Calculated properties

At the PET-OMat-S+D3(BJ) (machine-learned potential) level, a two-dimensional crystal of BiInS (C2/m) (layer count 1) shows a cleavage energy of 0.40 J/m².